crystal & symmetry & case & theory & remark & result \\
\hline
initially clean Ge(100)-p(2×2) (asymmetric dimers) with 4.7 HCl/nm² added & - & recoil ejection of H from the surface, one trajectory with 3.377 eV imparted along the outward normal to H lying 0.50 Å below the uppermost atom and held to the surface by 1 H-Ge bond, 1.28 nm² surface cell at 0 K & r2SCAN molecular dynamics & - & force pulling the H back (at 2.26 fs) 2.99 eV/Å; force pulling the H back (at 5.41 fs) 1.62 eV/Å; force pulling the H back (at 10.36 fs) 0.61 eV/Å; force pulling the H back (at 17.68 fs) 0.21 eV/Å \\
AlN(10-10) with 1 ML NH2 atop surface Al and 1 ML H atop surface N (one per site) & - & band of the antisymmetric Si-C stretch of CH3 bonded to Si (mixed with the rock of CH3 bonded to Si; 2 modes per cell) at the reacting site after the step N-H* + SiMe3(NMe2) → N-SiMe3* + HNMe2, 0.9 nm² per periodic cell & r2SCAN+rVV10 & not checked against measurements; the product may have lower forms & infrared intensity (per cell, field normal to the surface) 1.1 km/mol \\
an interstitial N2 molecule in amorphous In-Ga-Zn oxide (In:Ga:Zn = 2:1:1) & - & - & DD-PBE0 & a learned potential made the glass; not checked against measurements; a lower hop is often missed; one hop doesn't show how mobile it is & standard deviation over sites beside voids of the lowest single-hop barrier (charge 0, N2 moves to another place) 1.27 eV \\
Si-substituted InAlP2 (P-4m2, 3.12% of Al atoms replaced, dopant density 3.4×10²⁰ cm⁻³) & - & ordered alloy, neutral dopants in a periodic supercell, undoped r2SCAN lattice parameters, without SOC & TASK on r2SCAN geometries & not checked against measurements & shift of the valence band edge on doping (aligned at the host's cores) -0.012 eV; spectral weight kept by the valence band edge 99 %; share of the valence band edge on Si 0.1 %; shift of the conduction band edge on doping (aligned at the host's cores) -0.076 eV; spectral weight kept by the conduction band edge 79 %; share of the conduction band edge on Si 3.8 % \\
TMSCl on clean IrO2(110) & - & molecularly adsorbed at 0.83 per nm² & vdW-DF2 & the same calculation in r2SCAN+rVV10 missed its lab check; the thin slab distorts; at best metastable, as a reacted form is lower in r2SCAN+rVV10 & adsorption energy (negative if bound) -1.39 eV \\
the aqueous cleavage of the Sn-O bond of Sn(OH)-OSnOH (a cluster model of SnO) by H2O2 (keeping its O-O bond) & - & 3 further explicit waters, etchant at 1 mol/L, a path on which the metal first binds the new group & LC-ωPBE-D3(BJ)/SMD//B3LYP-D4 & this method missed its lab check; includes the metal's uptake of water; the metal may hold too few waters; forms with a further bridge, which can be much lower, were left out & Gibbs energy of the reactant complex relative to the separated reactants (25 °C) -80.5 kJ/mol; Gibbs energy of the first transition state relative to the separated reactants (Sn-O forms, Sn-O breaks and H transfer, 25 °C) -61.3 kJ/mol; Gibbs energy of the first intermediate relative to the separated reactants (with the bond whole and a new group other than water on the metal, 25 °C) -79.4 kJ/mol; Gibbs energy of the second intermediate relative to the separated reactants (with the bond whole and a new group other than water on the metal, 25 °C) -69.8 kJ/mol; Gibbs energy of the third transition state relative to the separated reactants (Sn-O breaks and H transfer, 25 °C) -42.1 kJ/mol; Gibbs energy of the product complex relative to the separated reactants (25 °C) -72.9 kJ/mol \\
rutile TiO2, clean (110) surface & - & ordered monolayer of the carboxylic acid C12H24O3 (R-COOH → RCOO* + H*, R = 11-hydroxyundecyl, H* on a surface anion), packing density 2.61 molecules/nm², 1 per supercell & optB88-vdW on rev-vdW-DF2 geometries & this kind of calculation missed its lab check; sensitive to the slab's thickness; such changes were mostly too negative & change in work function on coating (the step in the vacuum level, with no band bending) -1.21 eV \\
ordered Hf0.5Zr0.5O2 & No. 7 & Al_Zr-W_Hf complex, polar orthorhombic phase, Hf and Zr in alternate (001) planes, charge +2, spin 1/2, about C1 symmetry, nucleus: Zr with 7 O at 2.06 to 2.30 Å, 3.64 Å from the atom with the most spin & DFT-HSE06 & the isotropic part is numerically unsure by about 3 MHz; the isotropic part lacks core polarization & principal ⁹¹Zr hyperfine value (smallest in size) 3.42 MHz; principal ⁹¹Zr hyperfine value (middle in size) 4.01 MHz; principal ⁹¹Zr hyperfine value (largest in size) 4.30 MHz \\
additional nickel atom in the amorphous Zn2SiO4 matrix & - & in the 0 charge state, mean over the most stable site of each cell & DD-PBE0 on r2SCAN geometries & not checked against measurements; a learned potential made the glass; charge or spin leaves the guest in some cells; an electronic state is unsure & solution energy (against a free Ni atom) -1.81 eV \\
a free-standing (111) film of 6 cation layers cut from polar orthorhombic (Pca21) ZrO2 & - & polar axis c, with 1 × (OH⁻ added on the positive face and H⁺ added on the negative face), doped with 1 Al for Zr and 1 interstitial H per 46 Å² cell, dopants in the outermost cation layer at the polarization's negative face & r2SCAN on r2SCAN+rVV10 geometries & not checked against measurements; includes a lasting rearrangement of the host & solution energy (taking up corundum and H2O and giving off monoclinic ZrO2) -0.156 eV per Al \\
a shorted capacitor of polar (Pca21) Hf0.5Zr0.5O2 (111) between Ru(0001) electrodes & - & 6 cation planes thick, ordered alloy, hcp Ru strained to fit the film, abrupt single-domain model, polarization counted from cubic fluorite, with Pt in place of the metal of the electrode's first plane at its top interface, polarized away from the top interface, planes counted from the interface that the polarization points away from & r2SCAN+rVV10 & not checked against measurements & out-of-plane polar cation-anion offset in cation plane 1 0.12 Å; out-of-plane polar cation-anion offset in cation plane 2 0.16 Å; out-of-plane polar cation-anion offset in cation plane 3 0.16 Å; out-of-plane polar cation-anion offset in cation plane 4 0.16 Å; out-of-plane polar cation-anion offset in cation plane 5 0.16 Å; out-of-plane polar cation-anion offset in cation plane 6 0.20 Å \\
Pt2Al3 & No. 164 & isolated [2-1-10] nanowire with a diameter of 0.58 nm, made, 7 atoms/cell, cell formula Al4Pt3, 300 K, I ∥ wire axis & PBEsol on rescaled r2SCAN geometries & not checked against measurements; functionals differ widely on its moments & ballistic conductance 4.99 G₀; ballistic conductance per cross-sectional area 1.46 ×10¹⁵ S/m²; ratio to the bulk's ballistic conductance per area 3.02; ratio to the bulk's conductivity (at the same constant relaxation time) 1.96 \\
GaF3 (01-12) with one GaF3 unit added & - & reaction Ga* + 3 F* + 3 HI(g) → GaI3(g) + 3 HF(g) at the added Ga atom (originally bonded to 6 F), 2.01 nm² slab cell & RPBE//r2SCAN+rVV10 & r2SCAN+rVV10 missed its lab check on which materials etch & overall reaction energy per atom removed -0.74 eV \\
gaseous LaH(OiPr)2 & - & name: hydridodiisopropoxolanthanum & ωB97X-D3(BJ) & - & Hirshfeld charge on the La atom 0.90 e; Hirshfeld charge on the lone H on the central La -0.30 e; Hirshfeld charge on each isopropoxo ligand -0.30 e \\
2H-MoS2 & P63/mmc & O on S's site next to Ti on Mo's site, 2H polytype, at the measured lattice, charge -1, Cs symmetry, atom: the defect's O, with 1 Ti and 2 Mo as neighbours & DFT-r2SCAN & - & single-atom (Einstein) wavenumber (stiffest axis, with all other atoms held) 520 cm-1; single-atom (Einstein) wavenumber (middle axis, with all other atoms held) 468 cm-1; single-atom (Einstein) wavenumber (softest axis, with all other atoms held) 447 cm-1 \\
amorphous oxide with a metal composition of In:Ga:Zn = 4:1:1 & - & O atom (bonded to 2 In and 1 Ga; 3.31 Å from the defect) at an O vacancy with one H 3.7 Å away (charge -1; as H on metal; the missing O was bonded to 4 In; the metals nearest to the vacant site are Ga at 1.7 Å, In at 1.7 Å, In at 1.8 Å, In at 3.2 Å and Zn at 3.6 Å) & LAK on r2SCAN geometries & such values missed their lab check; a learned potential made the glass; it may ionize in a larger cell; metals trap two of the electrons, and in HSE06 such forms are almost never as stable as charge +1 & quadrupole coupling C_Q of ¹⁷O 3.81 MHz \\